DFT results

formula & system & functional & remark & result \\
\hline
the aqueous cleavage of the Si-O bond of Si(OH)3-OAl(OH)2(H2O) (a cluster model of a silicate of Al) by OH⁻ & 3 further explicit waters, etchant at 1 mol/L, associative path & LC-ωPBE-D3(BJ)/SMD//B3LYP-D4 & this method missed its lab check; the metal has fewer neighbors than in many solids, so may react far more easily than its film; the metal may hold too few waters; forms with a further bridge, which can be much lower, were left out & Gibbs energy barrier at 25 °C (largest rise from the reactants or any minimum reached first) 109.5 kJ/mol; log10 of the Eyring rate per bond in s⁻¹ (25 °C, 1 mol/L of etchant) -6.4 \\
aqueous cleavage of the Ga-N bond of [Ga(OH)3-NH2]⁻ (a cluster model of GaN in an alkali) by water & model with 3 extra explicit waters, bond hydrolysis in pure water & PBE0-D3(BJ)/SMD//B3LYP-D4 & this method missed its lab check; the metal has fewer neighbors than in many solids, so may react far more easily than its film; the metal may hold too few waters; ωB97M-V's barriers on metals are below measured ones & Gibbs energy barrier at 25 °C (largest rise from the reactants or any minimum reached first) 4.1 kJ/mol; log10 of the Eyring rate per bond in s⁻¹ (25 °C, in pure water) 12.1 \\
reaction of H3PO4(aq) with the silicon nitride model cage Si4(NH)6 that breaks the Si–N bond of SiF-NH at one corner (remaining corners terminated with H) & with 3 extra explicit water molecules and 1 M etchant, via an associative route other than the lowest route identified & PBE0-D3(BJ)/SMD//B3LYP-D4 & this method missed its lab check; ωB97M-V's Si-N barriers are far below those from measured etch rates & Gibbs energy barrier at 25 °C (largest rise from the reactants or any minimum reached first) 27.3 kJ/mol \\
Ge-Ge bond-breaking attack of OH⁻(aq) on the GeH2(OH)-GeH3 cluster model of germanium & plus 3 explicit H2O, etchant conc. 1 M, proceeding associatively & LC-ωPBE-D3(BJ)/SMD//B3LYP-D4 & this method missed its lab check; ωB97M-V's barriers for Ge and SiGe are far above those from measured etch rates & Gibbs energy barrier at 25 °C (largest rise from the reactants or any minimum reached first) 87.9 kJ/mol; log10 of the Eyring rate per bond in s⁻¹ (25 °C, 1 mol/L of etchant) -2.6 \\
aqueous cleavage of the Zn-O bond of Zn(OH)(H2O)2-OSn(OH)3 (a cluster model of an oxide of In, Ga, Zn or Sn, such as IGZO or ITO) by F⁻ & 3 additional explicit H₂O, etchant at 1 mol L⁻¹, path starting with binding of the new group at the metal center & PBE0-D3(BJ)/SMD//B3LYP-D4 & this method missed its lab check; the metal has fewer neighbors than in many solids, so may react far more easily than its film; the metal may hold too few waters; ωB97M-V's barriers on metals are below measured ones; forms with a further bridge, which can be much lower, were left out & Gibbs energy barrier at 25 °C (largest rise from the reactants or any minimum reached first) 35.0 kJ/mol; log10 of the Eyring rate per bond in s⁻¹ (25 °C, 1 mol/L of etchant) 6.7 \\
acidic Si-O hydrolysis of Si(OH)3-OZr(OH)3 (Zr silicate cluster) with H3O⁺(aq) & plus 3 explicit H2O, etchant conc. 1 M, proceeding associatively & PBE0-D3(BJ)/SMD//B3LYP-D4 & this method missed its lab check; the metal has fewer neighbors than in many solids, so may react far more easily than its film; the metal may hold too few waters; forms with a further bridge, which can be much lower, were left out & Gibbs energy barrier at 25 °C (largest rise from the reactants or any minimum reached first) 77.6 kJ/mol; log10 of the Eyring rate per bond in s⁻¹ (25 °C, 1 mol/L of etchant) -0.8 \\
aqueous cleavage of the B-N bond of B(NH2)(OH)-NHB(NH2)2 (a cluster model of boron nitride) by HF with H3O⁺ & microsolvated by 3 additional H2O, c(preassociated etchant) = 1 mol/L, associative path & PBE0-D3(BJ)/SMD//B3LYP-D4 & this method missed its lab check; probably overstates the barrier, as another protonated group would leave first; rough, as its top isn't a saddle & Gibbs energy barrier at 25 °C (largest rise from the reactants or any minimum reached first) 68.1 kJ/mol; log10 of the Eyring rate per bond in s⁻¹ (25 °C, 1 mol/L of preassociated etchant) 0.9 \\
attack of an F⁻ ion on GeH(GeH3)F–H (a cluster mimicking germanium) with Ge–H bond cleavage under aqueous conditions & plus 3 explicit H2O, etchant conc. 1 M, proceeding associatively & ωB97M-V/C-PCM//B3LYP-D4 & this method missed its lab check; a lower path may exist; ωB97M-V's barriers for Ge and SiGe are far above those from measured etch rates & Gibbs energy barrier at 25 °C (largest rise from the reactants or any minimum reached first) 161.0 kJ/mol; log10 of the Eyring rate per bond in s⁻¹ (25 °C, 1 mol/L of etchant) -15.4 \\
aqueous oxidation of the Si-Si bond of Si(OH)F-Si on an edge of a ten-atom cage cut from silicon and capped with H, as on a (100) face (a cluster model of silicon) by peracetic acid & stepwise oxidation mechanism, 3 additional explicit waters, etchant concentration 1 mol/L & PBE0-D3(BJ)/SMD//B3LYP-D4 & this method missed its lab check & Gibbs energy barrier at 25 °C (largest rise from the reactants or any minimum reached first) 62.0 kJ/mol; log10 of the Eyring rate per bond in s⁻¹ (25 °C, 1 mol/L of etchant) 1.9 \\
the aqueous cleavage of the Si-O bond of Si(OH)3-OSi(OH)3 (a cluster model of SiO2) by acid hydrolysis with H3O⁺ & 4 further explicit waters, etchant at 1 mol/L, an alternative to the lowest path found, associative path & ωB97M-V/C-PCM//B3LYP-D4 & this method missed its lab check; probably too high, as the hydronium must stay beside the bond & Gibbs energy barrier at 25 °C (largest rise from the reactants or any minimum reached first) 84.6 kJ/mol \\
the aqueous cleavage of the Si-O bond of Si(CH3)3-OSiH3 (a cluster model of a low-k organosilicate) by H2PO4⁻ & 3 further explicit waters, etchant at 1 mol/L, direct path with no adduct & ωB97M-V/SMD//B3LYP-D4 & this method missed its lab check & Gibbs energy barrier at 25 °C (largest rise from the reactants or any minimum reached first) 115.0 kJ/mol; log10 of the Eyring rate per bond in s⁻¹ (25 °C, 1 mol/L of etchant) -7.4; log10 of the second-order Eyring rate constant per bond in L mol⁻¹ s⁻¹ (25 °C, dilute limit) -7.4 \\
aqueous-phase Si–H scission of SiF3-H by the HF2⁻ ion & plus 3 explicit H2O, etchant conc. 1 M, proceeding associatively & LC-ωPBE-D3(BJ)/SMD//B3LYP-D4 & this method missed its lab check; rough, as its top isn't a saddle & Gibbs energy barrier at 25 °C (largest rise from the reactants or any minimum reached first) 32.9 kJ/mol; log10 of the Eyring rate per bond in s⁻¹ (25 °C, 1 mol/L of etchant) 7.0 \\
Si-Br hydrolysis of SiH(SiH3)2-Br by H2O (halogen-etched Si cluster model, aqueous) & direct reaction in pure water with no adduct, 3 more waters included explicitly, alternative to the lowest route found & LC-ωPBE-D3(BJ)/SMD//B3LYP-D4 & this method missed its lab check; rough, as a constrained structure stands in for a saddle & Gibbs energy barrier at 25 °C (largest rise from the reactants or any minimum reached first) 22.5 kJ/mol \\
aqueous cleavage of the Si-N bond of Si(NH2)3-NH2 (a cluster model of silicon nitride) by water (helped by NH4⁺) & plus 3 explicit H2O, etchant conc. 1 M, proceeding associatively & ωB97M-V/C-PCM//B3LYP-D4 & this method missed its lab check; ωB97M-V's Si-N barriers are far below those from measured etch rates & Gibbs energy barrier at 25 °C (largest rise from the reactants or any minimum reached first) 50.5 kJ/mol; log10 of the Eyring rate per bond in s⁻¹ (25 °C, 1 mol/L of etchant) 3.9 \\
aqueous acid attack by H3O⁺ on cluster-modeled low-k organosilicate (SiF3-CH3) with hydrolytic Si-C bond rupture & plus 2 explicit H2O, etchant conc. 1 M, proceeding associatively & ωB97M-V/SMD//B3LYP-D4 & this method missed its lab check; probably too high, as the hydronium must stay beside the bond & Gibbs energy barrier at 25 °C (largest rise from the reactants or any minimum reached first) 186.5 kJ/mol; log10 of the Eyring rate per bond in s⁻¹ (25 °C, 1 mol/L of etchant) -19.9; log10 of the second-order Eyring rate constant per bond in L mol⁻¹ s⁻¹ (25 °C, dilute limit) -19.9 \\
aqueous cleavage of the Si-O bond of SiF3-OSi(OH)3 (a cluster model of SiO2) by water (helped by NH4⁺) & with 3 extra explicit water molecules and 1 M etchant, via an associative route other than the lowest route identified & r²SCAN-D4/SMD//B3LYP-D4 & this method missed its lab check & Gibbs energy barrier at 25 °C (largest rise from the reactants or any minimum reached first) 36.3 kJ/mol \\
the aqueous cleavage of the Si-O bond of Si(OH)2F-OSiH3 (a cluster model of SiO2) by water (helped by acetic acid) & 3 further explicit waters, etchant at 1 mol/L, associative path & ωB97M-V/C-PCM//B3LYP-D4 & this method missed its lab check & Gibbs energy barrier at 25 °C (largest rise from the reactants or any minimum reached first) 60.9 kJ/mol; log10 of the Eyring rate per bond in s⁻¹ (25 °C, 1 mol/L of etchant) 2.1 \\
Si-Si scission by OH⁻(aq) (Si model cluster: SiH(OH)2-SiH3) & plus 3 explicit H2O, etchant conc. 1 M, proceeding associatively & ωB97M-V/SMD//B3LYP-D4 & this method missed its lab check & Gibbs energy barrier at 25 °C (largest rise from the reactants or any minimum reached first) 38.4 kJ/mol; log10 of the Eyring rate per bond in s⁻¹ (25 °C, 1 mol/L of etchant) 6.1; log10 of the second-order Eyring rate constant per bond in L mol⁻¹ s⁻¹ (25 °C, dilute limit) 7.8 \\
Si-Si scission by HF(aq) (Si model cluster: SiH(SiH3)(OH)-SiH3) & plus 3 explicit H2O, etchant conc. 1 M, proceeding associatively & PBE0-D3(BJ)/SMD//B3LYP-D4 & this method missed its lab check & Gibbs energy barrier at 25 °C (largest rise from the reactants or any minimum reached first) 89.5 kJ/mol; log10 of the Eyring rate per bond in s⁻¹ (25 °C, 1 mol/L of etchant) -2.9 \\
HF attack on cluster-modeled low-k organosilicate (SiF3-CH3) in water with Si-C bond rupture & plus 2 explicit H2O, etchant conc. 1 M, proceeding associatively & LC-ωPBE-D3(BJ)/SMD//B3LYP-D4 & this method missed its lab check & Gibbs energy barrier at 25 °C (largest rise from the reactants or any minimum reached first) 144.6 kJ/mol; log10 of the Eyring rate per bond in s⁻¹ (25 °C, 1 mol/L of etchant) -12.5 \\
H3PO4 attack on cluster-modeled low-k organosilicate (Si(CH3)2(OH)-OSiH3) in water with Si-O bond rupture & 3 additional explicit water molecules, 1 M etchant, direct pathway without adduct formation & LC-ωPBE-D3(BJ)/SMD//B3LYP-D4 & this method missed its lab check & Gibbs energy barrier at 25 °C (largest rise from the reactants or any minimum reached first) 95.4 kJ/mol; log10 of the Eyring rate per bond in s⁻¹ (25 °C, 1 mol/L of etchant) -3.9 \\
the aqueous cleavage of the Si-O bond of Si(OSiH3)(OH)2-OSiH3 (a cluster model of SiO2) by HF with H3O⁺ & 3 further explicit waters, etchant at 1 mol/L, its parts already together, an alternative to the lowest path found, associative path & DLPNO-CCSD(T)/CBS//B3LYP-D4 plus ωB97M-V/SMD solvation & this method missed its lab check & Gibbs energy barrier at 25 °C (largest rise from the reactants or any minimum reached first) 76.3 kJ/mol \\
the aqueous cleavage of the Si-N bond of Si(NH2)2(OH)-NHSiH3 (a cluster model of silicon nitride) by HF & 3 further explicit waters, etchant at 1 mol/L, an alternative to the lowest path found, associative path & DLPNO-CCSD(T)/CBS//B3LYP-D4 plus ωB97M-V/SMD solvation & this method missed its lab check; ωB97M-V's Si-N barriers are far below those from measured etch rates & Gibbs energy barrier at 25 °C (largest rise from the reactants or any minimum reached first) 56.9 kJ/mol \\
aqueous hydrolysis of the silicon model compound Si(SiH3)2(OH)-SiH3 at the Si-Si bond & associative pathway in pure water, 3 extra explicit H2O & ωB97M-V/C-PCM//B3LYP-D4 & this method missed its lab check & Gibbs energy barrier at 25 °C (largest rise from the reactants or any minimum reached first) 115.5 kJ/mol; log10 of the Eyring rate per bond in s⁻¹ (25 °C, in pure water) -7.4 \\
the aqueous cleavage of the Si-N bond of Si(CH3)2(NH2)-NHSiH3 (a cluster model of SiCN) by HF2⁻ & 3 further explicit waters, etchant at 1 mol/L, an alternative to the lowest path found, associative path & ωB97M-V/SMD//B3LYP-D4 & this method missed its lab check; ωB97M-V's Si-N barriers are far below those from measured etch rates & Gibbs energy barrier at 25 °C (largest rise from the reactants or any minimum reached first) 89.9 kJ/mol \\
Si–O bond cleavage in Si(OSiH3)(OH)2-OSiH3 (SiO2 cluster model) by acetic acid in aqueous solution & plus 3 explicit H2O, etchant conc. 1 M, proceeding associatively & PBE0-D3(BJ)/SMD//B3LYP-D4 & this method missed its lab check & Gibbs energy barrier at 25 °C (largest rise from the reactants or any minimum reached first) 81.5 kJ/mol; log10 of the Eyring rate per bond in s⁻¹ (25 °C, 1 mol/L of etchant) -1.5 \\
Ga-O bond breaking by acid hydrolysis (H3O⁺, aqueous) in the GaF2(H2O)-OGa(OH)2(H2O) cluster model of Ga2O3 & 3 additional explicit water molecules, 1 M etchant, hydrolysis & r²SCAN-D4/SMD//B3LYP-D4 & this method missed its lab check; the metal has fewer neighbors than in many solids, so may react far more easily than its film; the metal may hold too few waters; ωB97M-V's barriers on metals are below measured ones; forms with a further bridge, which can be much lower, were left out & Gibbs energy barrier at 25 °C (largest rise from the reactants or any minimum reached first) 35.6 kJ/mol; log10 of the Eyring rate per bond in s⁻¹ (25 °C, 1 mol/L of etchant) 6.6 \\
acidic Si-O hydrolysis of Si(OH)3-OGa(OH)2(H2O) (Ga silicate cluster) with H3O⁺(aq) & plus 3 explicit H2O, etchant conc. 1 M, proceeding associatively & LC-ωPBE-D3(BJ)/SMD//B3LYP-D4 & this method missed its lab check; the metal has fewer neighbors than in many solids, so may react far more easily than its film; the metal may hold too few waters; forms with a further bridge, which can be much lower, were left out & Gibbs energy barrier at 25 °C (largest rise from the reactants or any minimum reached first) 58.7 kJ/mol; log10 of the Eyring rate per bond in s⁻¹ (25 °C, 1 mol/L of etchant) 2.5 \\
aqueous Si-Sn scission with HF as the etching species (SiH2(OH)-SnH3 cluster for SiGeSn) & plus 3 explicit H2O, etchant conc. 1 M, proceeding associatively & PBE0-D3(BJ)/SMD//B3LYP-D4 & this method missed its lab check & Gibbs energy barrier at 25 °C (largest rise from the reactants or any minimum reached first) 56.5 kJ/mol; log10 of the Eyring rate per bond in s⁻¹ (25 °C, 1 mol/L of etchant) 2.9 \\
Si–Si bond scission by aqueous OH⁻ in SiH2(OH)-Si(SiH3)(GeH3)2 (SiGe cluster model) & 3 additional explicit water molecules, 1 M etchant, direct pathway without adduct formation & LC-ωPBE-D3(BJ)/SMD//B3LYP-D4 & this method missed its lab check & Gibbs energy barrier at 25 °C (largest rise from the reactants or any minimum reached first) 75.4 kJ/mol; log10 of the Eyring rate per bond in s⁻¹ (25 °C, 1 mol/L of etchant) -0.4 \\
Ge-Ge bond-breaking attack of OH⁻(aq) on the GeH(GeH3)F-GeH3 cluster model of germanium & plus 3 explicit H2O, etchant conc. 1 M, proceeding associatively & ωB97M-V/SMD//B3LYP-D4 & this method missed its lab check; ωB97M-V's barriers for Ge and SiGe are far above those from measured etch rates & Gibbs energy barrier at 25 °C (largest rise from the reactants or any minimum reached first) 86.1 kJ/mol; log10 of the Eyring rate per bond in s⁻¹ (25 °C, 1 mol/L of etchant) -2.3; log10 of the second-order Eyring rate constant per bond in L mol⁻¹ s⁻¹ (25 °C, dilute limit) -1.6 \\
aqueous cleavage of the Si-Si bond of SiH(OH)-SiH2 in the ring SiH(OH)(SiH2)3 (a cluster model of amorphous silicon) by OH⁻ & plus 3 explicit H2O, etchant conc. 1 M, proceeding associatively & ωB97M-V/SMD//B3LYP-D4 & this method missed its lab check & Gibbs energy barrier at 25 °C (largest rise from the reactants or any minimum reached first) 47.6 kJ/mol; log10 of the Eyring rate per bond in s⁻¹ (25 °C, 1 mol/L of etchant) 4.5; log10 of the second-order Eyring rate constant per bond in L mol⁻¹ s⁻¹ (25 °C, dilute limit) 7.5 \\